First-principles data

orthorhombic Bi2Mg10Te7 (space group Imm2, orthorhombic) by r²SCAN+rVV10 → density 4.13 g cm⁻³, E_compound − E_competing phases 37 meV per atom, cohesive energy of the solid 2.95 eV per atom
orthorhombic Bi2Pd2Sn (space group Cmcm, orthorhombic) by r²SCAN+rVV10 → density 10.69 g cm⁻³, E_compound − E_competing phases 69 meV per atom, cohesive energy of the solid 3.77 eV per atom, N(EF) 0.50 per eV per atom
rhombohedral Bi3Ir3O14RhZr (20-25) surface (space group R-3m, rhombohedral) by PBEsol → E_surf 1.3 J m⁻²
Zr2Mn5Sn3 (space group R3m) by r2SCAN → ΔHf -0.2 eV per atom
triclinic Pb3S8Sn2Yb (011) surface (space group P1, triclinic) by r²SCAN+rVV10 → E_surf 0.4 J m⁻²
CoNi8 (space group Cmcm) by r2SCAN → volume per atom 11 Å^3/atom
monoclinic B6C8Mg3 (space group C2/c, monoclinic) by diffusion Monte Carlo on cohesion (with LDA's fixed nodes, against r²SCAN) → cohesive energy correction ΔE_coh from diffusion quantum Monte Carlo -0.11 eV per atom
orthorhombic AsCo2GaPd2 (space group Amm2, orthorhombic) by r2SCAN → ΔHf -0.2 eV per atom